Calculated properties

Within r2SCAN, a neutral O vacancy defect (site 1 of 2) in CdIn₂SnO₆ [R3, No. 146] (calculated in a cell of 30 atoms) is found to have a mean outward relaxation of the nearest neighbours around the defect of -0.045 Å and a maximum host-atom displacement of 0.219 Å.
Within r2SCAN, a neutral Ga vacancy (site 2 of 3) in Ga3Al3N5As [P3m1] (48-atom cell) is found to have a mean outward relaxation of the nearest neighbours around the defect of 0.239 Å and a maximum host-atom displacement of 0.668 Å.
A neutral Fe vacancy (site 2 of 2) in Sr2LaFe3O9 [P-3m1] (45-atom cell) was studied in r2SCAN, where its mean outward relaxation of the nearest neighbours around the defect equals 0.175 Å and its maximum host-atom displacement equals 0.184 Å.
Within r2SCAN, a neutral Al-on-Ir antisite in Hf2IrAl3 [P63/mmc] (36-atom cell) is found to have a mean outward relaxation of the nearest neighbours around the defect of 0.074 Å and a maximum host-atom displacement of 0.076 Å.
A neutral Na vacancy defect (site 2 of 2) in NaAuGe [Imm2, No. 44] (calculated in a cell of 24 atoms) was studied in r2SCAN, where its mean outward relaxation of the nearest neighbours around the defect equals -0.024 Å and its maximum host-atom displacement equals 0.080 Å.
A neutral Pt-on-Ni antisite (site 1 of 2) in CoPtNi6 [P-6m2] (24-atom cell) was studied in PBEsol, where its mean outward relaxation of the nearest neighbours around the defect equals 0.042 Å and its maximum host-atom displacement equals 0.065 Å.
A neutral In antisite on the Pt site in SrMg₂PtIn [I4mm, No. 107] (calculated in a cell of 25 atoms) was studied in r2SCAN, where its mean outward relaxation of the nearest neighbours around the defect equals 0.165 Å and its maximum host-atom displacement equals 0.181 Å.
A neutral Si antisite on the Al site in Fe₅Al₂Si [Fmmm, No. 69] (calculated in a cell of 32 atoms) was studied in PBEsol, where its mean outward relaxation of the nearest neighbours around the defect equals -0.020 Å and its maximum host-atom displacement equals 0.056 Å.
Within r2SCAN, a neutral Ag antisite on the S site in NaAg₃HfS₄ [P-43m, No. 215] (calculated in a cell of 36 atoms) is found to have a mean outward relaxation of the nearest neighbours around the defect of 0.287 Å and a maximum host-atom displacement of 1.405 Å.
Within r2SCAN, a neutral W vacancy defect (site 1 of 2) in W₂Rh₃Co₃ [P-6m2, No. 187] (calculated in a cell of 24 atoms) is found to have a mean outward relaxation of the nearest neighbours around the defect of -0.009 Å and a maximum host-atom displacement of 0.087 Å.
A neutral Te antisite on the W site in NbWS₃Te [Pm, No. 6] (calculated in a cell of 36 atoms) was studied in r2SCAN+D3(BJ), where its mean outward relaxation of the nearest neighbours around the defect equals 0.239 Å and its maximum host-atom displacement equals 0.446 Å.
A neutral P antisite on the Al site (next to 4 P) in InAl₃P₂As₂ [P3m1, No. 156] (calculated in a cell of 32 atoms) was studied in r2SCAN, where its mean outward relaxation of the nearest neighbours around the defect equals 0.017 Å and its maximum host-atom displacement equals 0.140 Å.
A neutral Cs vacancy defect in Cs₂SnHgBr₆ [R-3, No. 148] (calculated in a cell of 30 atoms) was studied in PBEsol, where its mean outward relaxation of the nearest neighbours around the defect equals 0.045 Å and its maximum host-atom displacement equals 0.279 Å.
A neutral Cu antisite on the Y site in Mg₃Y₃CuSi₂ [P-62m, No. 189] (calculated in a cell of 27 atoms) was studied in r2SCAN, where its mean outward relaxation of the nearest neighbours around the defect equals -0.032 Å and its maximum host-atom displacement equals 0.200 Å.
Within r2SCAN, a neutral Sb vacancy defect in Ga₄PAs₂Sb [P-4m2, No. 115] (calculated in a cell of 32 atoms) is found to have a mean outward relaxation of the nearest neighbours around the defect of -0.236 Å and a maximum host-atom displacement of 0.248 Å.
Within r2SCAN, a neutral F vacancy defect (site 2 of 3) in CsSc₂F₇ [Cmmm, No. 65] (calculated in a cell of 30 atoms) is found to have a mean outward relaxation of the nearest neighbours around the defect of -0.019 Å and a maximum host-atom displacement of 0.112 Å.
Within PBEsol, a neutral Ti vacancy defect (site 1 of 3) in Ti₅Ga₂Sn [Fmmm, No. 69] (calculated in a cell of 32 atoms) is found to have a mean outward relaxation of the nearest neighbours around the defect of -0.002 Å and a maximum host-atom displacement of 0.120 Å.
Within r2SCAN, a neutral O vacancy defect in ZnN₂O₆ [Pa-3, No. 205] (calculated in a cell of 36 atoms) is found to have a mean outward relaxation of the nearest neighbours around the defect of -0.128 Å and a maximum host-atom displacement of 0.241 Å.
A neutral Zn vacancy defect in Pt₃AgZn₂ [P4/mmm, No. 123] (calculated in a cell of 24 atoms) was studied in r2SCAN, where its mean outward relaxation of the nearest neighbours around the defect equals -0.036 Å and its maximum host-atom displacement equals 0.068 Å.
A neutral N vacancy defect (site 3 of 4) in Sc₅In₃N₈ [Pmmm, No. 47] (calculated in a cell of 32 atoms) was studied in r2SCAN, where its mean outward relaxation of the nearest neighbours around the defect equals 0.048 Å and its maximum host-atom displacement equals 0.142 Å.
Within r2SCAN, a neutral Sn antisite on the Pd site (site 2 of 3) in Pd₅CuSn₂ [Pbam, No. 55] (calculated in a cell of 32 atoms) is found to have a mean outward relaxation of the nearest neighbours around the defect of 0.037 Å and a maximum host-atom displacement of 0.293 Å.
A neutral O vacancy defect (next to 1 Nb and 1 W) in NbWIrO₉ [P3, No. 143] (calculated in a cell of 36 atoms) was studied in r2SCAN, where its mean outward relaxation of the nearest neighbours around the defect equals 0.262 Å and its maximum host-atom displacement equals 0.280 Å.
A neutral Ni vacancy (next to 4 Co, 4 Ni and 4 Pt) in FeCo2PtNi4 [P4mm] (32-atom cell) was studied in r2SCAN, where its mean outward relaxation of the nearest neighbours around the defect equals -0.023 Å and its maximum host-atom displacement equals 0.057 Å.
Within r2SCAN, a neutral vanadium vacancy defect in Ti₃VC₂N₂ [P4/mmm, No. 123] (calculated in a cell of 32 atoms) is found to have a mean outward relaxation of the nearest neighbours around the defect of 0.076 Å and a maximum host-atom displacement of 0.080 Å.